Formula; Symmetry; System; Functional; Remark; Surface energy σ [J m-2]
ZrMo₃B₂C₂; Amm2; (110) facet; r2SCAN; -; 2.0
LuTa₇O₁₉; P6̄c2; (101̄0) facet; r2SCAN; -; 1.2
CoBr₂; Pna2₁; (120) facet; r2SCAN+rVV10; may be polar; 0.4
keutschite (AgCu₂AsS₄); -; (213) facet; r2SCAN; may be polar; 0.4
Fe7B3; P63mc; (0001) surface; PBEsol; -; 3.0
La₄Y₂O₉; C2/m; (401) facet; r2SCAN; -; 1.0
MoMn4OsZn2C; Pmmm; (112) surface; r2SCAN; -; 2.0
Y2Rh3AuHg2; Pmmm; (112) surface; r2SCAN+rVV10; -; 1.5
Ir₂WO₆; P321; (112̄1) facet; r2SCAN; may be polar; 1.7
InMo₃S₃; P6₃/m; (112̄0) facet; r2SCAN+rVV10; -; 0.3
ThCr2Si2-type BaFe₂As₂; -; (001) facet; PBEsol; -; 0.7
Ba2NiAs2; Cmcm; (130) surface, no spin; r2SCAN; -; 0.5